First-principles data

crystal & symmetry & case & functional & remark & result \\
\hline
ordered Ga$_{0.4}$Al$_{0.6}$N & I$\bar{4}$m2, tetragonal & tin dopant on an aluminum site (site 1 of 2), on 1 of 15 sublattice sites & DFT-PBEsol & - & energy of substitution 4.89 eV \\
ordered Cd$_{0.25}$Zn$_{0.75}$Te & P$\bar{4}$m2, tetragonal & neutral cadmium vacancy, 32-atom simulation cell, with respect to the elemental phases & optB88-vdW & doubtful: it includes the strain energy of another functional's geometry & formation enthalpy 1.73 eV \\
(110) intermetallic Ti$_{2}$CoCu surface & Fm$\bar{3}$m, cubic & 8.4 Å thick film & DFT-r2SCAN & - & calculated energy band gap 0.00 eV \\
rhombohedral lithium metaniobate & R3c, rhombohedral & bismuth dopant on a niobium site, on 1 of 8 sublattice sites & DFT-HSE06 & doubtful: it includes the strain energy of another functional's geometry & energy of substitution 7.75 eV \\
Pb2CdO2I2 & - & F substituting for O in a sheet, 1 in 10 & DFT-r2SCAN & - & a 4.081 Å; unit-cell edge length b 12.64 Å; vertical height h between the lowest and highest atoms 4.494 Å; ⟨d$_{NN}$⟩ (dopant site, 4-fold coordination) 2.499 Å; per-atom area change ΔA/A$_{0}$ 1.452 % \\
Ga3AlN3As & Cm & - & DFT-HSE06 & - & density of states N(E) averaged over approximately E$_{F}$ ± 0.4 eV 0.038 states/eV per atom \\
Sc4Ga2O & - & (100) film, about 8 Å thick (on the ordered crystal's own axes), with Lu for the outermost Sc & DFT-HSE06 & - & calculated energy band gap 0.00 eV \\
(10$\bar{1}$0) intermetallic TaNiGa surface & P$\bar{6}$2m, hexagonal & 10.9 Å thick film & r2SCAN+rVV10 & - & density of states N(E) averaged over approximately E$_{F}$ ± 0.2 eV 0.748 states/eV per atom \\
potassium sodium copper arsenide KNaCuAs & P2$_{1}$/m, monoclinic & - & DFT-r2SCAN & - & a 5.655 Å; unit-cell edge length b 5.391 Å; unit-cell parameter c 6.557 Å \\
barium scandium oxide BaSc$_{2}$O$_{4}$ & I4$_{1}$/amd, tetragonal & chlorine dopant on an oxygen site, on 1 of 16 sublattice sites & r2SCAN+D3(BJ)-ATM & - & total spin moment per cell 1 μ_B; maximum local spin moment 0.176 μ_B \\
intermetallic LaYAgZn & F$\bar{4}$3m, cubic & - & r2SCAN+SOC & - & density of states N(E) averaged over approximately E$_{F}$ ± 0.2 eV 0.796 states/eV per atom; Fermi-surface average of v$_{F}$ 3.704 10⁵ m/s \\
Pb2HfRuO6(100) surface & #87 & film 8.5 angstroms in thickness & DFT-PBEsol & - & density of states N(E) averaged over approximately E$_{F}$ ± 0.2 eV 0.271 states/eV per atom; spin polarisation of the electronic states near the Fermi level -54.46 %; maximum local spin moment 1.073 μ_B \\
LaMoO4 & C2/c & (010) surface, 17.2 Å film & DFT-HSE06 & - & calculated energy band gap 1.19 eV \\
cesium potassium silver arsenide Cs$_{3}$KAg$_{2}$As$_{2}$ & Pm, monoclinic & - & DD-PBE0 & - & calculated energy band gap 1.75 eV \\
yttrium palladium rhodium germanide Y$_{2}$Pd$_{3}$RhGe$_{4}$ & P$\bar{4}$m2, tetragonal & neutral palladium vacancy (5-fold site), 40-atom simulation cell, with respect to the elemental phases & TM & doubtful: it includes the strain energy of another functional's geometry & formation enthalpy 1.54 eV \\
strontium orthovanadate & R$\bar{3}$m, rhombohedral & sodium dopant on a strontium site (10-fold site), on 1 of 6 sublattice sites & MS0 & doubtful: it includes the strain energy of another functional's geometry & energy of substitution 5.32 eV \\